Computed values

## La3GdHf4O14 (space group R-3m)
HSE06 results
calculated least direct gap: 5.69 eV
calculated band gap with spin-orbit coupling: 5.54 eV

## La2Ni2Ag (space group P4/mbm)
r2SCAN results
plasma frequency: 3.20 eV
rms Fermi velocity: 3.23 ×10⁵ m/s
resistivity times mean free path: 16.9 ×10⁻¹⁶ Ω m²
lowest plasma frequency: 3.19 eV
highest plasma frequency: 3.20 eV
resistivity times mean free path along best axis: 15.8 ×10⁻¹⁶ Ω m²